According to r2SCAN + Boltzmann transport with a constant mean free path, Sr3Ag2 (No. 148) (r2SCAN-optimized geometry) (remark: this method missed its lab check; the bands' parts of the mean Hall coefficient nearly cancel, so unequal scattering could change even its sign) has an ordinary Hall coefficient R0 at 295 K in a weak field parallel to a (negative for electron-like carriers) of -1.54 ×10⁻¹⁰ m³/C, an initial slope dρ_H/dB of the ordinary Hall resistivity at 295 K for B ∥ c (negative if electron-like) of -0.063 ×10⁻¹⁰ m³/C and a direction-averaged ordinary low-field Hall coefficient RH at 295 K (negative for electrons) of -1.05 ×10⁻¹⁰ m³/C.